Relaxed structures from a DFT study of these cases:
- W on Ga's site with added F near the interface of amorphous HfO2 on amorphous InGaZnO4
- W on Ga's site near the interface of amorphous HfO2 on amorphous InGaZnO4

They can include metastable forms and reference structures, such as a clean host or a free molecule. Learned potentials proposed many of the starting structures, and made any amorphous part.

A periodic cell (Ga19Hf40In20O160WZn20, charge +2, net moment 1 μB), relaxed in HSE06:
260
Lattice="11 0 0 0 11 0 0 0 26.3517" pbc="T T T"
O 7.883 1.079 0.003
O 6.114 8.389 0.077
O 5.308 0.017 0.345
In 1.83 9.37 0.325
O 4.405 5.264 0.657
O 3.513 8.222 0.73
Ga 0.92 4.519 0.752
O 10.408 5.666 0.8
Zn 5.524 1.943 0.908
In 9.413 2.283 0.866
O 0.314 8.061 1.204
O 7.64 9.845 1.512
Zn 7.065 7.505 1.562
O 7.278 5.431 1.715
In 1.971 1.205 1.76
Zn 3.386 3.931 1.833
In 4.996 9.615 1.821
In 9.735 9.668 1.861
O 0.805 10.455 1.851
O 3.869 2.107 1.977
O 1.902 5.716 1.961
O 1.208 3.144 2.1
Zn 7.399 0.612 2.203
O 6.895 2.49 2.218
Ga 9.108 5.572 2.196
O 8.861 7.501 2.221
In 3.846 6.573 2.264
O 3.298 10.618 2.549
O 9.351 0.943 2.623
O 9.417 3.723 2.594
Ga 0.727 6.992 2.655
O 5.494 7.807 2.752
Zn 6.32 4.183 2.938
O 4.505 4.605 3.32
O 5.88 10.973 3.4
Ga 1.825 10.031 3.537
O 10.476 6.011 3.612
O 1.703 8.19 3.633
Zn 4.285 1.119 3.661
In 0.22 3.91 3.807
Zn 8.352 2.526 3.903
O 10.032 9.419 3.911
O 1.26 0.797 4.098
O 3.722 6.737 4.455
In 9.047 7.651 4.498
In 10.228 0.359 4.642
O 7.581 6.029 4.565
In 5.781 7.25 4.809
Ga 6.856 10.447 4.861
O 6.818 3.224 4.997
O 7.247 8.715 4.978
O 10.159 2.606 5.109
O 1.632 4.461 5.137
O 2.903 9.954 5.146
In 3.668 4.503 5.236
O 8.185 0.729 5.267
O 3.798 2.133 5.337
Ga 2.801 8.105 5.284
Ga 7.117 4.808 5.863
In 2.117 0.747 6.092
Zn 5.554 2.108 6.139
O 5.419 5.48 6.155
O 5.847 0.099 6.265
O 4.609 8.248 6.443
O 0.203 10.626 6.445
O 9.755 7.469 6.453
O 1.775 7.529 6.639
Zn 1.273 5.676 6.707
Ga 10.506 3.081 6.865
Ga 7.877 0.966 7.14
Zn 0.274 8.634 7.092
Ga 4.702 9.936 7.149
O 10.608 4.843 7.189
O 8.032 4.78 7.42
O 3.084 5.042 7.384
Zn 4.377 6.626 7.45
O 0.927 2.006 7.528
O 8.634 10.386 7.701
O 3.193 10.861 7.705
O 6.579 2.124 7.897
O 9.248 2.124 7.901
W 9.267 6.299 7.936
In 10.46 0.307 8.326
O 7.816 7.3 8.487
O 10.895 7 8.656
O 5.553 9.946 8.762
O 0.746 9.605 8.938
In 7.543 9.282 9.115
Zn 5.86 0.936 9.249
Zn 1.67 2.403 9.234
In 7.981 3.6 9.171
Ga 3.448 4.727 9.161
Ga 2.475 10.206 9.252
O 4.441 6.351 9.375
O 3.51 2.98 9.554
O 9.327 5.261 9.634
O 7.459 0.133 10.041
O 3.449 8.92 10.149
O 2.074 0.684 10.262
O 2.177 5.514 10.316
O 10.219 0.116 10.422
Ga 10.689 6.501 10.431
O 6.462 4.452 10.452
In 6.172 6.46 10.643
Ga 3.004 7.177 10.706
O 9.583 8.111 10.736
Ga 10.986 9.358 10.666
O 4.874 0.633 10.833
O 6.431 8.507 10.822
Ga 4.996 9.772 10.884
O 0.806 2.965 10.952
O 8.487 2.769 11.069
O 1.204 7.797 11.154
In 3.443 1.894 11.451
In 8.452 0.695 11.664
Zn 0.685 0.883 11.661
Ga 1.623 4.44 11.777
O 10.939 5.419 11.925
Zn 6.748 3.264 12.021
O 4.39 6.646 12.032
In 10.01 3.487 12.237
O 3.327 3.834 12.28
O 0.444 9.89 12.454
In 8.688 8.186 12.586
O 4.502 9.625 12.704
O 6.883 1.536 12.938
O 7.075 6.993 12.854
O 10.338 1.511 13.008
O 8.494 10.117 13.033
O 2.319 1.151 13.13
Ga 4.322 5.103 13.093
Ga 1.069 8.222 13.056
Zn 5.425 8.06 13.241
O 6.003 4.347 13.455
O 1.984 6.542 13.466
O 0.855 3.835 13.595
O 10.39 7.534 13.632
O 9.226 4.633 13.924
Zn 3.253 10.46 13.876
Zn 10.129 10.639 13.866
Zn 7.522 5.597 14.034
Hf 0.109 5.71 14.223
Hf 1.047 2.024 14.524
O 1.92 8.78 14.666
Hf 6.767 1.118 14.852
O 4.113 5.298 14.922
O 4.888 7.922 15.108
Hf 3.01 7.067 15.275
O 0.293 0.136 15.376
O 8.397 0.186 15.501
O 4.999 2.063 15.547
O 10.271 2.57 15.62
O 7.444 2.88 15.572
Hf 5.612 3.996 15.638
O 5.702 10.613 15.745
O 2.961 10.867 15.72
O 1.527 5.781 15.819
O 2.097 2.687 15.994
O 7.141 5.416 15.953
O 10.036 5.899 15.979
Hf 9.006 4.152 16.168
Hf 9.746 0.921 16.627
Hf 5.897 8.783 16.635
Hf 1.414 9.76 16.636
O 7.745 8.286 16.729
Hf 4.343 0.64 17.012
O 2.624 8.032 17.087
O 10.878 8.207 17.128
Hf 0.468 6.305 17.442
O 10.954 4.154 17.557
O 5.336 4.295 17.55
Hf 1.868 3.365 17.801
O 5.262 7.329 17.926
O 10.615 10.554 17.856
O 8.353 4.465 18.024
Hf 9.118 8.741 18.149
O 2.495 10.575 18.147
O 5.947 1.387 18.158
Hf 6.787 5.921 18.192
O 5.007 9.915 18.19
O 9.331 1.929 18.31
O 3.504 2.18 18.333
O 2.121 5.283 18.549
O 8.122 10.451 18.647
O 1.009 2.046 18.969
Hf 3.619 8.489 19.001
O 8.174 7.15 19.103
Hf 5.289 3.128 19.24
Hf 9.924 3.728 19.297
O 10.618 6.058 19.311
Hf 9.811 0.432 19.695
O 1.709 7.849 19.68
Hf 2.576 0.828 19.836
O 5.998 5.164 19.834
Hf 6.519 0.357 19.872
O 10.001 8.837 20.041
O 6.945 2.46 20.257
O 4.631 1.293 20.441
Hf 1.437 5.855 20.407
O 8.736 4.767 20.53
O 3.156 9.913 20.522
O 0.639 0.059 20.622
O 4.347 7.558 20.613
O 9.812 2.21 20.777
O 4.14 3.842 20.769
O 0.516 4.106 20.753
Hf 9.29 6.696 20.894
O 8.27 0.199 21.008
Hf 0.776 9.069 21.115
O 6.085 9.947 21.414
O 2.312 2.014 21.499
Hf 4.732 5.708 21.596
Hf 7.614 3.647 21.789
O 0.208 7.013 21.762
Hf 0.438 2.383 21.946
O 7.96 7.814 21.883
O 2.607 5.971 22.02
Hf 4.264 9.253 22.224
Hf 4.19 2.373 22.333
O 6.548 5.254 22.369
Hf 8.013 9.768 22.432
O 2.168 8.686 22.59
O 10.162 9.532 22.629
O 4.05 0.244 22.828
O 6.223 2.481 22.855
O 8.981 5.622 22.863
O 5.12 7.438 23.095
O 4.215 4.333 23.176
O 8.781 2.97 23.289
O 0.616 0.914 23.475
Hf 1.631 6.979 23.511
O 0.464 3.512 23.593
Hf 7.313 6.75 23.607
O 8.593 0.117 24.017
O 7.306 8.787 24.118
O 3.349 2.211 24.328
Hf 9.737 4.522 24.43
Hf 10.473 10.476 24.434
O 6.18 0.339 24.469
Hf 7.364 2.019 24.542
O 4.019 9.312 24.488
O 0.155 6.113 24.616
Hf 4.186 0.297 24.844
O 3.042 6.349 24.795
Hf 1.216 2.13 25.039
O 5.891 5.896 24.978
O 0.715 8.698 24.96
Hf 4.077 4.313 25.14
O 8.583 6.404 25.241
Hf 4.635 7.538 25.258
O 5.678 3.045 25.635
O 8.3 3.635 25.658
Hf 7.29 10.083 25.783
O 10.821 0.889 25.94
Hf 10.233 7.367 25.932
O 9.364 9.317 25.942
O 2.413 0.426 26.045
O 10.818 3.388 26.027
O 2.312 3.749 26.065
Zn 6.842 4.798 26.306

A periodic cell (Ga20Hf40In20O160Zn20), relaxed in r2SCAN:
260
Lattice="11 0 0 0 11 0 0 0 26.3517" pbc="T T T"
O 7.922 1.039 0.029
Zn 6.815 4.77 -0.003
O 6.12 8.355 0.022
In 1.894 9.299 0.279
O 5.297 10.997 0.328
O 4.463 5.252 0.627
Ga 0.937 4.421 0.744
O 3.57 8.129 0.734
O 10.414 5.494 0.751
Zn 5.442 1.9 0.917
In 9.518 2.257 0.876
O 0.582 7.822 1.109
Zn 7.103 7.492 1.493
O 7.548 9.806 1.532
O 9.017 7.467 1.575
In 1.857 1.113 1.743
Zn 3.513 3.9 1.754
O 7.269 5.436 1.773
In 5.041 9.55 1.794
In 9.678 9.656 1.82
O 0.767 10.284 1.825
O 3.749 2.055 1.973
O 0.878 2.959 1.999
Zn 7.386 0.625 2.148
O 1.916 5.505 2.092
Ga 9.115 5.546 2.13
O 6.778 2.443 2.245
In 3.876 6.523 2.271
O 3.273 10.489 2.488
O 9.361 0.864 2.568
O 9.321 3.695 2.63
Ga 0.774 6.904 2.673
O 5.569 7.734 2.743
Zn 6.371 4.157 3.004
O 4.537 4.582 3.312
O 5.831 10.934 3.366
Ga 1.824 9.928 3.531
Zn 4.209 1.024 3.611
O 10.364 6.061 3.559
In 0.191 3.886 3.78
O 1.532 8.113 3.809
O 9.901 9.345 3.866
O 1.299 0.743 3.974
Zn 8.339 2.496 3.959
O 3.679 6.74 4.447
In 10.238 0.326 4.572
O 7.671 6.044 4.68
In 5.781 7.229 4.825
In 9.151 7.638 4.774
Ga 6.868 10.392 4.768
O 6.809 3.25 5.001
O 7.275 8.674 4.97
O 10.162 2.562 5.071
O 1.63 4.431 5.105
O 8.164 0.701 5.181
In 3.678 4.473 5.233
O 2.862 9.88 5.151
O 3.772 2.063 5.275
Ga 2.723 8.041 5.393
Ga 7.12 4.807 5.94
Zn 5.533 2.036 6.027
In 2.127 0.716 6.076
O 5.409 5.483 6.13
O 5.899 0.018 6.228
O 0.229 10.775 6.328
O 4.598 8.218 6.433
O 9.878 7.418 6.647
Zn 1.331 5.407 6.847
Ga 10.499 2.99 6.854
O 1.94 7.298 6.881
Ga 7.81 0.765 7.096
O 10.599 4.736 7.212
Ga 4.785 9.867 7.191
O 3.16 4.853 7.446
O 7.995 4.753 7.535
Zn 4.259 6.61 7.453
O 0.961 2.003 7.564
O 8.682 10.224 7.585
O 3.276 10.842 7.703
O 6.474 2.006 7.769
O 9.172 2.014 7.777
Ga 9.215 6.174 7.842
Zn 0.367 7.968 7.798
In 10.483 0.217 8.217
O 7.737 7.198 8.689
O 5.683 9.89 8.771
O 0.8 9.529 8.927
In 7.744 3.256 8.972
O 10.532 6.566 9.101
Zn 5.792 0.861 9.22
Zn 1.732 2.428 9.243
In 7.7 9.251 9.188
Ga 3.687 4.706 9.271
O 4.626 6.337 9.315
Ga 2.538 10.2 9.259
O 3.59 2.932 9.603
O 7.622 0.384 9.747
O 3.564 8.892 10.063
O 6.307 4.274 10.17
In 6.525 6.438 10.244
O 10.351 0.263 10.33
O 2.144 0.661 10.291
O 2.377 5.583 10.356
O 9.484 8.563 10.723
Ga 0.076 9.507 10.74
Ga 9.946 6.673 10.802
Ga 3.007 7.271 10.848
O 4.959 0.593 10.881
O 0.875 3.023 10.937
O 8.606 2.97 10.878
O 6.531 8.619 11.023
Ga 5.004 9.736 10.992
O 1.305 8.065 11.263
In 8.53 0.862 11.483
In 3.527 1.903 11.505
O 8.236 6.304 11.563
Zn 0.732 1.018 11.669
Ga 1.644 4.543 11.731
Zn 6.776 3.443 11.851
O 10.923 5.498 11.874
O 4.436 6.779 12.062
In 10.006 3.598 12.247
O 3.363 3.88 12.301
In 8.306 8.41 12.523
O 0.372 10.081 12.552
O 4.306 9.659 12.739
O 6.955 1.759 12.764
O 10.31 1.63 12.968
Ga 4.396 5.196 13.007
O 8.334 10.421 12.979
Ga 0.981 8.364 13.103
O 2.335 1.21 13.172
O 6.126 4.543 13.331
Zn 5.293 8.146 13.349
O 1.924 6.626 13.459
O 10.288 7.614 13.499
O 0.857 3.943 13.556
Zn 7.611 5.858 13.802
O 9.217 4.721 13.935
O 7.032 7.658 13.915
Zn 10.026 10.777 13.869
Zn 3.125 10.478 13.993
Hf 0.046 5.829 14.183
Hf 1.057 2.15 14.51
Hf 6.922 1.127 14.635
O 1.823 8.843 14.724
O 4.177 5.37 14.858
Hf 2.928 7.036 15.243
O 4.616 8.119 15.214
O 5.118 2.087 15.323
O 0.338 0.252 15.383
O 8.506 0.192 15.455
O 7.534 2.863 15.48
Hf 5.711 4.066 15.51
O 10.312 2.68 15.608
O 5.859 10.665 15.646
O 1.495 5.713 15.795
O 2.188 2.769 15.941
O 7.179 5.43 15.904
O 2.991 10.865 15.89
O 10.056 5.994 15.991
Hf 9.004 4.262 16.115
Hf 9.781 1.025 16.608
Hf 5.856 8.826 16.585
Hf 1.302 9.765 16.668
Hf 4.53 0.79 16.823
O 7.608 8.037 16.945
O 2.388 7.88 17.117
O 10.78 8.249 17.145
O 5.355 4.269 17.429
Hf 0.553 6.396 17.443
O 0.006 4.197 17.569
Hf 1.906 3.395 17.767
O 10.551 10.605 17.83
O 5.145 7.376 17.886
O 8.36 4.532 17.992
O 6.021 1.428 18.132
Hf 6.816 6.053 18.072
O 4.905 9.975 18.051
Hf 9.058 8.728 18.203
O 9.3 1.946 18.325
O 3.542 2.139 18.261
O 2.272 10.319 18.308
O 2.189 5.287 18.573
O 8.046 10.428 18.662
O 1.044 2.012 18.88
Hf 3.55 8.508 18.925
Hf 5.338 3.191 19.173
O 8.173 7.14 19.209
Hf 9.923 3.741 19.252
O 10.634 6.086 19.301
Hf 9.817 0.424 19.692
O 5.942 5.256 19.709
O 1.691 7.832 19.708
Hf 2.607 0.8 19.754
Hf 6.542 0.404 19.884
O 10.009 8.946 20.033
O 6.961 2.511 20.256
O 4.665 1.288 20.402
Hf 1.456 5.842 20.408
O 8.726 4.741 20.495
O 3.161 9.919 20.549
O 4.337 7.605 20.594
O 0.634 0.111 20.652
O 4.169 3.838 20.715
O 0.534 4.085 20.707
O 9.814 2.225 20.774
Hf 9.308 6.63 20.908
O 8.283 0.23 21.027
Hf 0.804 9.099 21.111
O 2.356 1.989 21.436
O 6.115 9.937 21.404
Hf 4.757 5.723 21.504
Hf 7.694 3.619 21.825
O 0.209 7.008 21.779
Hf 0.479 2.351 21.901
O 8.012 7.791 21.9
O 2.628 5.972 22.014
Hf 4.282 9.224 22.183
Hf 4.227 2.356 22.278
O 6.566 5.236 22.288
Hf 8.044 9.754 22.423
O 2.17 8.681 22.601
O 10.185 9.529 22.622
O 4.085 0.229 22.804
O 8.981 5.524 22.827
O 6.263 2.464 22.865
O 4.244 4.313 23.124
O 5.153 7.407 23.072
O 8.824 2.922 23.357
O 0.644 0.878 23.456
O 0.54 3.494 23.533
Hf 1.6 6.967 23.511
Hf 7.325 6.706 23.582
O 8.611 0.091 24.027
O 7.34 8.757 24.109
O 3.371 2.203 24.292
Hf 10.504 10.445 24.435
O 6.202 0.313 24.461
Hf 9.752 4.519 24.481
O 4.023 9.277 24.491
Hf 7.391 2 24.578
O 0.144 6.097 24.638
Hf 4.198 0.27 24.816
O 3.042 6.3 24.776
O 5.9 5.826 24.943
O 0.697 8.68 24.945
Hf 1.253 2.098 24.986
Hf 4.095 4.278 25.079
O 8.58 6.326 25.196
Hf 4.645 7.482 25.223
O 5.67 3.004 25.647
O 8.297 3.618 25.728
Hf 7.295 10.057 25.76
O 10.847 3.331 25.91
O 2.439 0.374 26.016
O 10.882 0.849 25.958
Hf 10.188 7.343 26.032
O 9.379 9.341 25.959
O 2.368 3.692 26.109

A periodic cell (FGa19Hf40In20O160WZn20, charge +2), relaxed in r2SCAN:
261
Lattice="11 0 0 0 11 0 0 0 26.3517" pbc="T T T"
O 7.837 1.029 0.051
O 5.999 8.394 0.151
In 1.758 9.304 0.215
O 4.456 5.621 0.372
O 5.155 0.09 0.461
Ga 0.872 4.384 0.697
In 9.468 2.188 0.824
O 3.405 8.19 0.756
O 10.361 5.582 0.858
Zn 5.209 2.042 1.004
O 0.309 7.924 1.226
Zn 6.91 7.493 1.621
O 7.587 9.788 1.569
O 7.112 5.431 1.719
In 1.872 1.067 1.849
In 4.795 9.573 1.823
In 9.677 9.617 1.831
O 0.757 10.285 1.859
Zn 7.238 0.637 2.03
O 0.827 2.92 1.988
O 1.846 5.452 1.972
Ga 8.953 5.501 2.107
In 3.757 6.459 2.11
O 3.635 2.171 2.201
O 8.749 7.439 2.232
O 6.616 2.465 2.325
O 9.267 0.865 2.601
O 9.198 3.673 2.562
Ga 0.713 6.797 2.62
Zn 2.844 3.776 2.896
O 5.269 7.766 2.881
O 3.172 10.47 2.857
Zn 6.148 4.227 3.024
O 5.784 10.921 3.345
O 4.395 4.866 3.469
O 2.019 7.737 3.599
Ga 1.562 9.722 3.58
Zn 4.211 1.025 3.729
In 10.985 3.84 3.728
O 10.393 5.966 3.658
Zn 8.137 2.5 3.825
O 10.309 9.271 3.904
O 1.195 0.717 4.071
In 9.012 7.582 4.386
In 10.176 0.387 4.548
O 1.817 4.029 4.569
O 7.409 6.024 4.643
Ga 6.834 10.473 4.737
In 5.743 7.412 4.883
O 7.359 8.774 4.929
O 6.788 3.332 4.952
O 8.188 0.704 5.194
O 10.1 2.655 5.155
O 3.729 1.956 5.41
O 2.03 9.544 5.409
Ga 2.617 7.789 5.5
O 3.868 6.426 5.599
In 3.451 4.343 5.715
In 2.024 0.717 6.049
Ga 6.879 4.858 6.015
Zn 5.527 2.263 6.132
O 5.943 0.172 6.206
O 4.538 8.642 6.338
O 9.782 7.455 6.53
O 10.962 10.769 6.46
F 6.302 6.648 6.839
Ga 10.595 3.123 6.858
O 5.283 4.234 6.886
Zn 0.522 8.954 6.901
Ga 7.787 0.858 7.046
O 1.684 7.401 7.098
Ga 4.805 10.181 7.261
O 8.217 4.832 7.385
O 10.758 4.889 7.4
O 0.994 2.027 7.515
Zn 4.385 7.108 7.52
O 3.141 10.871 7.698
O 6.616 2.071 7.781
O 9.264 2.153 7.767
O 2.815 4.398 7.779
W 9.371 6.266 7.797
O 8.563 10.515 8.025
Zn 1.553 5.818 8.28
In 10.487 0.486 8.37
Ga 4.638 4.343 8.732
O 7.978 7.123 8.652
Zn 2.189 2.815 8.844
O 5.761 10.231 8.82
O 0.619 9.655 8.913
In 7.911 3.289 8.997
O 4.623 6.204 9.1
In 7.577 9.158 9.206
Ga 2.431 10.079 9.229
O 10.38 6.494 9.309
Zn 5.637 1.207 9.353
O 4.135 2.615 9.361
O 3.598 8.762 9.833
O 6.29 4.37 9.945
O 2.084 5.733 10.217
O 7.292 1.79 10.345
O 10.243 0.506 10.44
O 2.238 0.342 10.485
In 6.248 6.455 10.491
O 9.132 3.932 10.592
O 1.407 2.857 10.655
O 9.099 9.144 10.739
Ga 10.94 9.494 10.712
Ga 2.9 7.27 10.808
O 6.37 8.568 10.84
Ga 9.659 5.708 10.863
Ga 4.855 9.7 10.988
O 5.094 0.515 11.143
O 1.324 8.251 11.242
In 3.504 1.835 11.375
In 8.392 0.483 11.455
Zn 0.788 1.11 11.505
Ga 1.683 4.442 11.572
O 8.145 6.426 11.567
Zn 6.747 3.203 11.701
O 4.472 6.709 11.826
O 3.479 3.896 11.991
O 10.968 5.197 11.999
In 9.749 3.271 12.554
O 0.089 9.967 12.56
In 8.549 8.381 12.67
O 4.157 9.35 12.682
Ga 4.425 5.167 12.827
O 7.955 2.096 12.918
O 10.835 1.635 13.132
O 6.147 4.457 13.063
Ga 0.98 8.362 13.096
O 7.913 10.421 13.121
O 2.711 1.104 13.216
O 10.347 7.47 13.448
Zn 5.419 8.196 13.45
O 1.979 6.708 13.453
O 1.254 3.924 13.551
Zn 7.662 5.717 13.695
O 7.097 7.533 13.806
O 9.344 4.643 14.029
Zn 10.319 10.863 14.004
Zn 3.294 10.372 14.066
Hf 0.239 5.693 14.161
Hf 1.55 2.165 14.462
O 4.235 5.523 14.646
Hf 7.432 0.944 14.69
O 1.836 8.899 14.723
O 5.686 2.252 15.091
Hf 2.976 7.138 15.26
O 4.678 8.233 15.295
Hf 5.59 4.225 15.424
O 9.025 10.928 15.424
O 0.704 0.352 15.472
O 8.488 2.379 15.729
O 7.279 5.17 15.652
O 2.968 2.696 15.823
O 1.651 5.644 15.842
O 6.1 10.825 15.763
O 0.176 2.837 15.89
O 10.197 6.023 15.932
O 3.344 10.779 15.974
Hf 9.141 4.305 16.216
Hf 4.537 1.261 16.535
Hf 10.07 1.231 16.607
Hf 1.293 9.755 16.709
Hf 5.821 9.024 16.772
O 7.507 8.055 16.919
O 2.382 7.873 17.113
O 10.797 8.278 17.128
O 5.332 4.285 17.346
Hf 1.77 3.385 17.462
Hf 0.586 6.425 17.46
O 10.86 4.332 17.657
O 10.496 10.629 17.816
O 5.057 7.402 17.891
O 8.263 4.648 17.971
O 5.855 1.471 18.051
Hf 9.032 8.768 18.136
Hf 6.724 6.126 18.174
O 9.318 2.003 18.317
O 3.458 2.277 18.254
O 2.283 10.279 18.313
O 5.098 9.919 18.514
O 1.014 1.958 18.573
O 2.096 5.16 18.552
O 7.962 10.416 18.569
Hf 3.526 8.503 19.006
Hf 5.202 3.212 19.157
O 8.095 7.209 19.204
Hf 9.809 3.804 19.32
O 10.571 6.132 19.32
Hf 9.646 0.435 19.646
Hf 2.532 0.848 19.664
O 5.817 5.302 19.709
O 1.647 7.777 19.675
Hf 6.3 0.249 19.754
O 9.974 8.928 19.974
O 6.826 2.507 20.175
O 4.537 1.269 20.368
Hf 1.375 5.773 20.38
O 8.614 4.803 20.549
O 0.495 0.178 20.595
O 2.962 9.925 20.606
O 0.422 4.029 20.706
O 4.252 7.606 20.654
O 9.662 2.221 20.782
O 4.136 3.832 20.774
O 8.095 0.168 20.937
Hf 9.25 6.717 20.912
Hf 0.779 9.13 21.044
O 2.246 1.998 21.37
O 5.963 9.928 21.457
Hf 4.674 5.72 21.577
Hf 7.527 3.544 21.744
O 0.159 7.024 21.754
Hf 0.36 2.25 21.877
O 7.895 7.845 21.869
O 2.544 5.935 21.989
Hf 4.154 9.223 22.245
Hf 4.105 2.324 22.295
O 6.513 5.215 22.282
Hf 7.87 9.79 22.413
O 2.061 8.689 22.617
O 10.064 9.553 22.582
O 3.993 0.216 22.842
O 6.139 2.409 22.87
O 8.974 5.658 22.868
O 5.056 7.403 23.099
O 4.146 4.283 23.175
O 8.675 2.927 23.3
O 0.585 0.818 23.455
O 0.384 3.411 23.52
Hf 1.525 6.952 23.452
Hf 7.284 6.721 23.567
O 8.504 0.11 24.031
O 7.249 8.748 24.154
O 3.246 2.14 24.295
Hf 9.664 4.455 24.385
Hf 10.385 10.42 24.378
O 6.104 0.279 24.552
Hf 7.27 1.993 24.577
O 0.109 6.029 24.637
O 3.917 9.261 24.563
O 2.952 6.318 24.715
Hf 4.108 0.245 24.863
O 5.933 5.845 24.857
O 0.6 8.63 24.925
Hf 1.17 2.08 24.991
Hf 3.97 4.298 25.126
O 8.533 6.356 25.268
Hf 4.593 7.394 25.267
O 5.552 3.032 25.7
O 8.215 3.598 25.673
Hf 7.236 10.013 25.808
O 10.776 0.822 25.936
O 10.739 3.354 25.924
Hf 10.183 7.278 25.93
O 2.243 3.696 26.006
O 9.305 9.257 25.971
O 2.362 0.381 26.114
Zn 6.746 4.78 26.281
